Computed values

compound & symmetry & case & method & remark & result \\
\hline
amorphous InGaZnO_x (In/Ga/Zn molar ratio 1/4/1) & - & O atom (bonded to 2 In and 1 Ga; to 1 In and 2 Ga without the defect; 2.34 Å from the defect) at an O vacancy (charge +2; the missing O was bonded to 2 In and 1 Ga; nearest metals In at 2.3 Å, Ga at 2.7 Å, In at 2.8 Å, Ga at 3.1 Å and Ga at 3.3 Å) & DFT-r2SCAN & such values missed their lab check; a learned potential made the glass & ¹⁷O C_Q 3.99 MHz; quadrupolar asymmetry parameter η_Q 0.46 \\
wurtzite aluminium nitride & - & Be_Al–Zn_Al center, charge +1, spin 3/2, about Cs symmetry, nucleus: Al with 4 N at 1.87 to 1.89 Å, 1.89 Å from the atom with the most spin & DD-PBE0 on HSE06 geometries & a lower, rearranged state exists; a state with opposed spins is lower; the ground state is unsure; the isotropic part lacks core polarization & isotropic ²⁷Al HFCC -7.83 MHz; ²⁷Al dipolar hyperfine coupling b (A_∥ = a_iso + 2b) 0.30 MHz \\
additional O atom in a-Ti60Ni40 & - & in one cell, at the most stable site, with nearby atoms Ti 1.99, Ti 2.07, Ti 2.07, Ti 2.11, Ti 2.14, Ti 2.19 Å away & DFT-r2SCAN & a learned potential made the glass & Bader charge on O -1.48 e; O partial volume (approx.) 2.7 Å^3; Δμ_cell from adding O 1.15 μ_B; max. host atom displacement (Ti moves most) 0.38 Å \\
Zn7MgSe8 & F-43m & Hf_Mg defect, an ordered alloy & DFT-HSE06 & spin-orbit coupling matters here, and is left out; less sure for a partly filled d or f shell; the host's gap may be too narrow & double donor level (2+/+) above E_v 1.82 eV; double donor level (2+/+) below E_c 0.67 eV \\
4H-carborundum & - & complex formed by silicon-site vanadium and a carbon vacancy defect, on the hexagonal site of C and the hexagonal site of Si, net spin 1 μB at charge 0 and 0 μB at charge -1 & DFT-HSE06 & the spin is unsure; a lower electronic state was found; such values missed their lab check & E_rel (q = 0, from the q = -1 geometry) 0.57 eV; Huang–Rhys factor in charge state 0, starting from the geometry of charge state -1 13; ħΩ (charge 0, 0/-1 configuration coordinate) 38 meV; E_rel (q = -1, from the q = 0 geometry) 0.66 eV; Huang–Rhys factor in charge state -1, starting from the geometry of charge state 0 13; ħΩ (charge -1, 0/-1 configuration coordinate) 46 meV \\
bond cleavage in SiHCl3* giving SiHCl2* + Cl* on Si-terminated C54-TiSi2(111) after preadsorption of 5.9 I atoms nm⁻² & - & 1.36 nm² cell & r2SCAN+rVV10//rev-vdW-DF2 & the same calculation in rev-vdW-DF2 missed its lab check on clean surfaces' barriers; the layer has a lower arrangement that the search missed; the surface itself rearranges; only an estimate, as no saddle converged; it binds differently on the clean surface & E_TS(covered) − E_TS(clean), both relative to the gas phase 1.18 eV \\
reactant complex of the gas-phase protolysis ScCp2Cl + CH3CH2OH → Sc(CH3CH2O)Cp2 + HCl & - & singlet & ωB97X-D3(BJ) & - & ΔS(298 K, 1 bar) relative to separated reactants -186.1 J/(mol K); Hirshfeld partial charge summed over the first reactant's atoms -0.19 e \\
bilayer of BiTeCl (Cl-Bi-Te from the bottom) on BiTeCl (Te-Bi-Cl from the bottom) in AbC CaB stacking & - & sites lettered from the bottom, anions in capitals & HSE06-D3(BJ) on r2SCAN+rVV10 geometries & not checked against measurements; sensitive to the layer spacing, which this method didn't relax & E − E(AbC AbC) 119.64 meV per unit cell \\
a-Si2N2O (1.7 NH2 nm⁻², 3.4 OH nm⁻², 3.4 NH nm⁻²) & - & etch step (*O)SiF3 + H2O(g) → *OH + SiF3(OH)(g) (H2O breaking the last Si-O back bond; once the site has reacted with 2 HF; the site also has a dative bond to *NH2), at the Si that starts bonded to F at 1.64, F at 1.64, F at 1.67, N at 1.74 and O at 1.77 Å, whose 1.77 Å bond breaks, 1.18 nm² cell & rev-vdW-DF2//r2SCAN+rVV10 & not checked against measurements; one patch of a glass that a learned potential made; one site of one small amorphous model; the reference surface relaxed to a lower form; the surface is metastable, as it has a lower form & E_ads = E(surface + reactant) − E(surface) − E(reactant) -0.52 eV; reaction energy E_rxn (separated reactants to separated products, best of the sites sampled) -0.06 eV \\
gaseous MoPhCl5 & - & name: pentachloro(phenyl)molybdenum & binary-encounter-Bethe (BEB) theory on G0W0 levels//ωB97X-D3(BJ) & not checked against measurements & total electron-impact ionization cross section Q_ion(70 eV) 36.7 Å²; total electron-impact ionization cross section Q_ion(100 eV) 35.2 Å²; total electron-impact ionization cross section Q_ion(200 eV) 27.3 Å²; total electron-impact ionization cross section Q_ion(500 eV) 15.7 Å²; total electron-impact ionization cross section Q_ion(1000 eV) 9.46 Å² \\
rhodium monosilicide & P213 & suspended 1.69 nm diameter [100]-oriented nanowire, 82 atoms per repeat, as Rh41Si41 & PBEsol on rescaled r2SCAN geometries & not checked against measurements; partly reconstructed from the ideal cut & energy per atom relative to the bulk crystal at 0 K 0.374 eV/atom; excess energy per unit nominal surface area at 0 K 1.98 J/m^2 \\
the gas-phase dissociation VCp(OH) → V(OH) + Cp & - & - & ωB97M-V//ωB97X-D3(BJ) & not checked against measurements & ΔE_diss(0 K) 4.59 eV \\
Rh(CH2CHCH2)3(g) + (17/2) O3(g) = Rh(s) + 9 CO2(g) + (15/2) H2O(g) & - & - & optB88-vdW//rev-vdW-DF2 & this method missed its lab check, putting depositions too far uphill & reaction energy (electronic) -65.93 eV; free energy of reaction, ΔG_r, at 200 °C and a partial pressure of 1 bar for each gas -70.13 eV; free energy of reaction, ΔG_r, at 300 °C and a partial pressure of 1 bar for each gas -71.08 eV; free energy of reaction, ΔG_r, at 400 °C and a partial pressure of 1 bar for each gas -72.03 eV \\
amorphous In-Ga oxide (In:Ga = 1:2) & - & Ga atom (bonded to 5 O; 3.86 Å from the defect) at an O vacancy (charge 0; the missing O was bonded to 3 Ga; nearest metals Ga at 1.5 Å, In at 2.2 Å, Ga at 2.8 Å, Ga at 2.9 Å and Ga at 3.4 Å) & HSE06 on r2SCAN geometries & such values missed their lab check; a learned potential made the glass & ⁷¹Ga quadrupole coupling constant (C_Q) 13.2 MHz \\
hafnium zirconate & Pc & Al_Zr–N_O center, polar orthorhombic phase, Hf and Zr in alternate (001) planes, charge +1, spin 1/2, on the O site with 1 Hf and 2 Zr at a mean 2.11 Å, about C1 symmetry, nucleus: Hf with 7 O at 2.05 to 2.27 Å, 3.06 Å from the atom with the most spin & DD-PBE0 on HSE06 geometries & the isotropic part lacks core polarization & ¹⁷⁷Hf isotropic hyperfine parameter a_iso 28.6 MHz; ¹⁷⁷Hf anisotropic hyperfine parameter b (A∥ = a + 2b) 2.36 MHz \\
one Se atom on free-standing monolayer h-BN, single B vacancy with 3 rim atoms replaced by O & - & - & transition-state theory on RPBE-D3(0) on r2SCAN+rVV10 geometries & not checked against measurements; bonds of the sheet break open; the atom probably desorbs more easily than it passes; rough, by a factor of ten or more; no tunnelling & log10 of the rate constant in s⁻¹ for crossing the barrier through the sheet from the landing site at 25 °C -43.0; log10 of the rate constant in s⁻¹ for crossing the barrier through the sheet from the landing site at 400 °C -12.6 \\